compound; space group; system; theory; remark; result
Ge(NH2)2⁺ + Cl + 2e⁻ channel in electron ionization of gaseous GeCl(NH2)2; -; -; r2SCAN-D4//ωB97X-D3(BJ); not checked against measurements; thermochemical threshold energy at 0 K 10.71 eV
gaseous SiMe3(acac); -; name: (acetylacetonato)trimethylsilane; binary-encounter-Bethe (BEB) theory on Hartree-Fock orbitals with an ωB97M-V threshold; not checked against measurements; "total electron-impact ionization cross section at 10 eV 0.212 Å²; total electron-impact ionization cross section at 12 eV 0.620 Å²; total electron-impact ionization cross section at 15 eV 2.04 Å²; total electron-impact ionization cross section at 20 eV 7.13 Å²; total electron-impact ionization cross section at 30 eV 15.3 Å²; total electron-impact ionization cross section at 50 eV 22.6 Å²"
4H-SiC; P63mc; P on Si's site next to a vacancy of Si, 4H polytype, charge -2, spin 1/2, on the hexagonal site of Si and the quasi-cubic site of Si, about C1 symmetry, nucleus: Si with 4 C at 1.83 to 1.91 Å, 1.83 Å from the atom with the most spin, the higher in isotropic coupling's size of 2 such; r2SCAN on HSE06 geometries; -; net spin on the atom (in its Voronoi cell) 0.010 electrons
alpha-silicon nitride; -; C substituting for N, on the 2a site with 3 Si neighbours at a mean 1.73 Å; r2SCAN with HSE06 band edges; this method missed its lab check on levels; "zero phonon line (electron capture at charge 0) 3.40 eV; relaxation energy (electron capture at charge 0) 0.82 eV; mean phonon energy (electron capture at charge 0) 92 meV; lower bound on the Huang Rhys factor (electron capture at charge 0) 8.9; classical barrier to nonradiative capture (electron capture at charge 0) 2.02 eV; emission width at 300 K (electron capture at charge 0) 0.66 eV"
W2CoB2; Immm; r2SCAN structure, axes a < b < c; r2SCAN with spin–orbit coupling; -; ballistic conductance per area (across the (111) plane) 0.700 ×10¹⁵ S/m²
bare monoclinic HfO2(-111); -; ordered monolayer of the thiol C12H26S (R-SH → RS* + H*, R = dodecyl, H* on a surface anion), 2.29 molecules per nm², 1 per cell; rev-vdW-DF2; "this kind of calculation missed its lab check; such changes were mostly too negative"; change in work function on coating (the step in the vacuum level, with no band bending) -0.84 eV
amorphous AlF3; -; reaction Al(HCOO)2* + F* → Al vacancy + AlF(HCOO)2(g) at a top Al atom (originally bonded to 5 F), 1.39 nm² cell; RPBE//r2SCAN+rVV10; "not checked against measurements; a state may be metastable; one site of one small amorphous model"; desorption energy of the etch product 2.05 eV
polar orthorhombic Hf0.5Zr0.5O2 (space group 29) with cation-site Ca at 3.12% and compensating O vacancies on 1.56% of the O sublattice; -; (001) film at -1% biaxial strain, one quasi-random Zr16Hf15CaO63 cell, single domain, axis 1 the long one and 3 along the polarization as counted from fluorite; r²SCAN; not checked against measurements; piezoelectric constant d33,f of a clamped film (along its normal) -2.24 pm/V
amorphous In-Ga-Zn oxide (In:Ga:Zn = 4:1:1); -; "O atom (neighbours In at 2.13 Å (which has 5 O), In at 2.22 Å (5 O), In at 2.29 Å (5 O), In at 2.32 Å (5 O); 2.49 Å from the defect) at an O vacancy (charge +1; the missing O was bonded to 2 In and 1 Ga; nearest metals In at 1.9 Å, In at 2.0 Å, Ga at 2.8 Å, In at 3.2 Å and In at 4.0 Å)"; HSE06 on r2SCAN geometries; "a learned potential made the glass; it may ionize in a larger cell; this form is never the stable one in HSE06"; "net s spin on the atom (in its PAW sphere) 0.008 electrons; net p spin on the atom (in its PAW sphere) 0.033 electrons"
reaction InH2(g) → InH(g) + H(g); -; -; r2SCAN-D4//ωB97X-D3(BJ); not checked against measurements; bond dissociation energy at 0 K 1.56 eV
dissociative electron capture by gaseous SiF3Br to give SiF3 + Br⁻; -; -; PBE0-D3(BJ)//ωB97X-D3(BJ); not checked against measurements; thermochemical threshold energy at 0 K 0.90 eV
low quartz (silica); -; defect pair of B substituting for Si and P substituting for Si, charge 0, C1 symmetry, atom: the defect's B, with 3 O as neighbours; r²SCAN; -; "on-site force constant (stiffest axis, with all other atoms held) 50.3 eV/Å²; on-site force constant (middle axis, with all other atoms held) 47.8 eV/Å²; on-site force constant (softest axis, with all other atoms held) 10.1 eV/Å²"
magnesium oxide; Fm-3m; defect pair of N substituting for O and Na substituting for Mg, charge +3, C1 symmetry, local vibrational mode: the 2nd highest of 3, an asymmetric O-N-O stretch; r²SCAN; -; "share of the mode's kinetic energy (on the defect's N) 0.52; share of the mode's kinetic energy (on an O 1.40 Å from the defect's N) 0.20; share of the mode's kinetic energy (on an O 1.39 Å from the defect's N) 0.15; share of the mode's kinetic energy (on a Mg 1.96 Å from the defect's N) 0.02; angle of the motion from a ⟨110⟩ direction (for the defect's N) 9 degrees"
c-silicon; -; Ca diffusing interstitially, path: the lowest for long-range travel, charge +2; r²SCAN; this method missed its lab check; "migration volume (positive if pressure raises the barrier) 3.6 Å³; slope of the migration barrier with tensile biaxial strain in the (001) plane -27 meV/%; slope of the migration barrier with tensile strain under uniaxial stress along [110] (minimum over orientations) -75 meV/%; slope of the migration barrier with tensile strain under uniaxial stress along [110] (maximum over orientations) 50 meV/%"
amorphous InGaZnO4 cooled from the melt at 3 K/ps; -; "H atom (of a hydroxyl; nearest O at 0.969 and 2.49 Å; its O has Ga at 1.87 Å (which has 4 O), Zn at 2.01 Å (4 O)) at interstitial H (charge -1; as a hydroxyl; nearest metals Ga at 2.4 Å, Zn at 2.5 Å, Zn at 2.9 Å, Zn at 2.9 Å and Ga at 3.1 Å)"; HSE06 on r2SCAN geometries; "such values missed their lab check, which had only other elements; a learned potential made the glass; metals trap two of the electrons, and in HSE06 such forms are almost never as stable as charge +1"; "quadrupole coupling C_Q of ²H 0.292 MHz; field-gradient asymmetry η 0.05"
second intermediate in the aqueous cleavage of the Si-N bond of Si(NHSiH3)2(OH)-NHSiH3 (a cluster model of silicon nitride) by H3PO4 with H3O⁺; -; "3 further explicit waters, etchant at 1 mol/L, its parts already together, associative path; at this point: adduct"; ωB97M-V/SMD//B3LYP-D4; -; "Si-N Wiberg bond order (bond to the leaving group) 0.41; intrinsic atomic orbital charge on the central Si 1.75 e; intrinsic atomic orbital charge on the leaving N -0.93 e"
layered hexagonal (held flat) Al0.67Sc0.33N with Mg on 8.33% of the cation sites and Hf on 8.33% of the cation sites; -; stress-free, one quasi-random Al24Sc16Hf4Mg4N48 cell; HSE06 on r2SCAN+rVV10 geometries; not checked against measurements; energy relative to the wurtzite phase 20.8 meV per formula unit
rhombohedral bismuth telluride; R-3m; As substituting for Bi; r2SCAN+rVV10; -; "distance from the As atom to its nearest neighbour, Te (charge 0) 2.77 Å; displacement of the As atom from the lattice site (charge 0) 0.05 Å"
tantalum carbide; Fm-3m; brittle cleavage parallel to the (100) crystallographic plane, cut between atomic planes 2.23 Å apart, with Ta and C outermost on both sides; r²SCAN; -; "rigid separation energy (at a rigid opening of 1.05 Å) 2.924 J/m²; rigid separation energy (at a rigid opening of 1.4 Å) 3.410 J/m²; rigid separation energy (at a rigid opening of 1.9 Å) 3.779 J/m²; rigid separation energy (at a rigid opening of 2.6 Å) 4.024 J/m²; rigid separation energy (at a rigid opening of 3.6 Å) 4.172 J/m²; rigid separation energy (rigidly separated, far apart) 4.241 J/m²"
WOF3 adsorbed on the W(110) surface; -; -; RPBE//rev-vdW-DF2; the same calculation in rev-vdW-DF2 missed its lab check; "adsorption energy (negative if bound) -3.29 eV; formation energy (against W(s), HF(g), H2O(g) and H2(g)) -3.46 eV"
elementary step CH3CHC(O)CHC* + * → CH2CHC(O)CHC* + H* on Ru(0001); -; -; harmonic transition-state theory on RPBE//rev-vdW-DF2; -; "log10 of the forward rate constant in s⁻¹ (200 °C) 8.3; log10 of the forward rate constant in s⁻¹ (300 °C) 9.1; log10 of the forward rate constant in s⁻¹ (400 °C) 9.7; log10 of the backward rate constant in s⁻¹ (300 °C, per site at unit coverages) 6.1"
N on O's site in amorphous In-Ga-Zn oxide (In:Ga:Zn = 2:1:1); -; at an O site originally bonded to Ga at 1.87 Å, In at 2.10 Å, In at 2.25 Å; HSE; "a learned potential made the glass; not checked against measurements, and a related check on crystals missed; the RPA puts such levels lower in energy; one site in one model"; transition level below conduction band (+1/-1) 0.58 eV
isolated Mo adatom on one Pt layer pseudomorphic with Ir(111); -; -; RPBE; "the same calculation in r2SCAN+rVV10 missed its lab check on metal adatoms; functionals disagree on its spin; the added element's arrangement is assumed"; adsorption energy from the free atom (negative if bound) -2.965 eV
breakdown of MoO2(CH3)I already adsorbed on molybdenum (110) into MoO2I* and CH3*; -; -; harmonic transition-state theory on RPBE//rev-vdW-DF2; "a bond is so stretched that an adsorbate may be little more than its pieces; the barrier may be too low, as DFT didn't follow the whole path"; log10 of the backward rate constant in s⁻¹ (300 °C, per site at unit coverages) 5.0